{"formula": "Ba4AgGa5Se12", "sg": "P-4", "xc": "r2SCAN+rVV10", "formation energy from the elements [eV atom⁻¹]": -1.4}
{"formula": "CdBeSe2", "sg": "Pna21", "xc": "r2SCAN+rVV10", "formation energy from the elements [eV atom⁻¹]": -0.8}